First-principles data

We ran MS2 on MnP-type NiSi (space group Pnma) and found that its calculated E_gap is 0.00 eV. When NiSi (Pnma) is measured, the band gap is 0 eV (metallic, no gap).